Computed values

crystal, symmetry, system, theory, remark, segregation energy per Te atom from the bulk to the relaxed fracture surface (negative for an embrittler) [eV], relative change in relaxed cleavage energy compared with the pristine crystal [%]
Co, #194, "cleavage along a (0001) plane doped with Te at Co sites, Te coverage 4.78 atoms nm⁻² or 1 per 4 primitive 1×1 cells, no net cell charge, cleavage through a 1.98 Å interlayer gap", r2SCAN on rescaled PBEsol geometries, the same calculation in PBEsol missed its lab check, -3.29, -56.9